monoclinic HfO2 (No. 14), S_O–Al_Hf pair, charge 0, spin 1/2, on the O site with 3 Hf at a mean 2.08 Å, about C1 symmetry, nucleus: O with 3 Hf at 2.05 to 2.14 Å, 2.67 Å from the atom with the most spin by HSE06 (remark: this charge is never the stable one) → ¹⁷O isotropic hyperfine coupling constant -9.46 MHz, anisotropic ¹⁷O hyperfine coupling constant b (A∥ = a + 2b) -7.07 MHz, ¹⁷O quadrupolar coupling constant CQ 2.25 MHz, asymmetry parameter η 0.21, net spin within the atom's Voronoi cell 0.042 electrons, s-orbital spin population in the atom's PAW sphere 0.001 electrons
GaInZnO4 (No. 160), point defect Pt_Ga, chemically ordered cell, net defect charge -1, Pt relaxes away from the substitutional site by HSE06 (partly with r2SCAN force constants) + T-matrix (remark: not checked against measurements; the defect's scattering is probably a little low; a charged defect's resonance can depend on the cell's size; the real, disordered material conducts heat much less well) → minimum resonant phonon-scattering frequency, sharp or broad, from the phase shifts δ(ω) 2.5 THz
α-cristobalite SiO2(101) with 4.9 single silanols per nm², loss peak (mostly the O-H stretch of hydrogen-bonded OH bonded to Hf) in the infrared difference spectrum (after less before, reacting groups only, field normal to the surface, 20 cm-1 line width) of the step O-Hf(C5H5)(OH)2* + H2O → O-Hf(OH)3* + CpH (earlier: HfCp(NMe2)3 binds at O-H and loses NMe2 as HNMe2, then H2O replaces the grafted group's NMe2 with OH, releasing HNMe2 (twice)), 1.6 nm² cell by r2SCAN+rVV10 (remark: not checked against measurements; the product may have lower forms) → IR intensity loss per cell (equivalent single line of the same peak height) 85 km/mol
ZnO:Ge with compensating cation vacancies, layered hexagonal with the layers fixed flat, cation-site fractions 4.17% Ge and 4.17% vacant, 0 GPa, Zn44Ge2O48 quasirandom supercell, single configuration by HSE06 on r2SCAN+rVV10 geometries (remark: this method missed its lab check) → computed Eg (counting any defect levels) 2.57 eV
otherwise H-covered Si(111), band of the Si-H stretch of SiH bonded to three Si (2 modes per cell) beside the reacting site before the step B2H6(g) → BH3* + BH3(g) (at two neighbouring top atoms (bare Si and bare Si)), 1.2 nm² cell by rev-vdW-DF2 → intensity-weighted mean harmonic frequency 2072 cm^-1
corundum (Al2O3), point defect In_Al, M_tot = 1 μ_B at q = -1, M_tot = 0 μ_B at q = -2 by DD-r2SCAN (remark: one charge is never the lowest (negative U); such values missed their lab check) → E(q = -1, Req of q = -2) − E(q = -1, Req of q = -1) 1.55 eV, Huang–Rhys factor S for relaxation in charge state -1 from the geometry of charge state -2 32, 1D effective phonon energy ħΩ, charge -1, -1/-2 CCD 41 meV, E(q = -2, Req of q = -1) − E(q = -2, Req of q = -2) 1.46 eV, Huang–Rhys factor S for relaxation in charge state -2 from the geometry of charge state -1 31, 1D effective phonon energy ħΩ, charge -2, -1/-2 CCD 39 meV
hexagonal GaN, point defect Mo_i, charge +1, spin 1/2, about C3v symmetry, nucleus: Ga with 4 N at 1.82 to 2.20 Å and 1 Mo at 2.30 Å, 2.3 Å from the atom with the most spin, mean of 3 alike by HSE06 (remark: the isotropic part lacks core polarization) → ⁶⁹Ga principal hyperfine coupling constant (smallest in magnitude) -61.0 MHz, intermediate-magnitude principal value of the ⁶⁹Ga hyperfine tensor -66.2 MHz, ⁶⁹Ga principal hyperfine coupling constant (largest in magnitude) -67.7 MHz
Sb_4 on unpassivated Ge(100) p(2×2) (buckled-dimer reconstruction), lowest-energy structure found, unreacted with the surface by r2SCAN+rVV10 (remark: this method missed its lab check; may include a change of the surface itself; the intact adatom is only metastable) → binding energy per atom relative to isolated adatoms (positive = bound) 0.58 eV, dissociation energy for loss of one atom as an isolated adatom 1.10 eV